Computed values

* 1L-In$_2$S$_3$ (α-In$_2$Se$_3$ type), at -4% biaxial strain, in a form with sixfold metals and the middle anion moved towards a lower metal, on the polar form's lattice: DFT (PBEsol) (remark: not checked against measurements) ΔE relative to the polar phase -141.16 meV per 5-atom cell
* 1L-Ga$_2$S$_3$ (α-In$_2$Se$_3$ type), in a form with sixfold metals and the middle anion centred (AbCaB), on its own relaxed lattice: r²SCAN+rVV10 (remark: not checked against measurements) ΔE relative to the polar phase 392.55 meV per 5-atom cell
* an α-In2Se3-type monolayer of In2Se3, at -1% biaxial strain, in a form that is polar, but stacked as AbBaC, on the polar form's lattice: r²SCAN+rVV10 (remark: not checked against measurements) ΔE relative to the polar phase 8.54 meV per 5-atom cell